crystal  case  functional  remark  result
vacancy-ordered double perovskite Rb2PtCl6  substitutional Se on the Cl site, with 16.7% selenium  DFT-PBEsol  -  average distance from the dopant site to its nearest neighbor 2.414 Å; relative change in volume per atom 0.320 %
vacancy-ordered double perovskite Rb2PtI6  substitutional Te on the I site, 1 out of 24  DFT-PBEsol  doubtful  average distance from the dopant site to its nearest neighbor 2.740 Å